A neutral Sn vacancy (6-fold site) in La2Ag2Sn3 (space group P21/m) (28-atom cell) was studied in r2SCAN, where its electronic DOS in a window of about ±0.4 eV centered on the Fermi energy equals 0.357 states/eV per atom.
Within r2SCAN, ordered Ta₁.₅Nb₀.₅NiSi₂ (space group No. 8) is found to have an electronic DOS in a window of about ±0.4 eV centered on the Fermi energy of 0.276 states/eV per atom, a GH of 141.6 GPa, a Hill-averaged Young's modulus of 352.3 GPa, a ΔH_mix relative to Nb₂NiSi₂ (Immm) and Ta₂NiSi₂ (Immm) of -1.059 meV/atom, a ν_VRH of 0.243 and a longitudinal acoustic velocity (polycrystalline average) of 6.374 km s⁻¹.